The (11-20) surface of Pt3Cu4 (R3m) (6.7 Å film) was studied in hybrid DFT (HSE06), where its electronic density of states near the Fermi level (within about 0.2 eV) equals 0.370 states/eV per atom.